DFT results

Calculations on La4Ti5Si4O22 [C2/m] with r2SCAN+U yield a shear modulus of 73 GPa and a Young's modulus E of 188 GPa.
With r2SCAN, we obtain for V<sub>3</sub>Ni<sub>4</sub>As<sub>4</sub> [No. 6] a bulk modulus B<sub>0</sub> of 138 GPa.
Calculations on Ga2SbAs [I-42d] with r2SCAN yield a V/N of 25.6 A^3/atom.
Calculations on Sr<sub>5</sub>SeS<sub>4</sub> [No. 139] with HSE06 yield a calculated minimum direct energy gap of 3.33 eV.